Simulation summary

[HSE06 hybrid DFT] Y5O7 (C2/m): average volume per atom = 14 Å^3/atom
[DFT (PBEsol)] Ti3TaCo4Al4 (Pmm2), -0.5% biaxial strain in the (001) plane: average volume per atom = 13 Å^3/atom